When an ordered monolayer of the amine C12H27N (R-NH2 → RNH2*, R = dodecyl) on bare Al(111) (4.84 molecules per nm², 1 per cell) is calculated with optB88-vdW on rev-vdW-DF2 geometries (remark: this kind of calculation missed its lab check; such changes were mostly too negative; noisy by about 0.05 eV; a thicker slab binds a little more weakly; its size may be too small, as electrons can leak through the layer), the WF shift vs. uncoated substrate is -2.65 eV.